r2SCAN+rVV10 run on H/Si(110) (H-capped everywhere but the reacting site), band of the Sb-H stretch of SbH2 bonded to Si (2 modes per cell) at the reacting site after the step SbH3(g) → SbH2* + H* (at two bonded surface atoms (bare Si and bare Si)), cell area 1.3 nm² (remark: the product may have lower forms) finished: intensity-weighted average harmonic wavenumber = 1925 cm-1, anharmonic vibrational frequency in the Morse approximation = 1853 cm-1, harmonic wavenumber after deuteration (H → D) = 1367 cm-1
rev-vdW-DF2 run on α-cristobalite SiO2(101) with 4.9 single silanols per nm², band of the bend of OH bonded to Hf and Si (one mode per cell) at the reacting site after the step Hf-O-H* + HfCl4 → Hf-O-HfCl3* + HCl (earlier: HfCl4 binds at O-H and loses Cl as HCl, then H2O replaces the grafted group's Cl with OH, releasing HCl (three times)), 1.6 nm² cell (remark: such values missed their lab check in r2SCAN+rVV10; the product may have lower forms) finished: ω_harm = 1094 cm-1